Calculated properties

| Compound | Symmetry | Case | Method | Result |
|---|---|---|---|---|
| FeCo5Pt6 | Cmmm | biaxially strained by -1.5% in the (001) plane | GGA-PBE | a 5.318 Å; b-axis lattice constant 22.07 Å; c-axis lattice parameter 2.722 Å; mass per unit volume 15.81 g cm⁻³; mean nearest-neighbor separation 2.642 Å; shortest Pt–X distance (X in the first shell) 2.635 Å |
| Pr2TiAlO6 | R-3 | - | GGA-PBE | a 5.484 Å; c-axis lattice parameter 13.27 Å; mass per unit volume 6.526 g cm⁻³; mean nearest-neighbor separation 2.031 Å |